Mg2TeO5 [C2/c], (20-1) surface by r²SCAN → E_surf 1.39 J/m^2
rhombohedral LiLa2FeO6 [R-3, #148], start: r²SCAN by G₀W₀@r2SCAN → G0W0 quasiparticle band gap (r2SCAN starting point) 2.46 eV, spin-conserving E_g^dir (G0W0/r²SCAN) 2.49 eV, CBM exchange splitting ΔE_ex (G₀W₀/r²SCAN) 0.00 eV, VBM spin splitting from G0W0 with an r2SCAN starting point 0.00 eV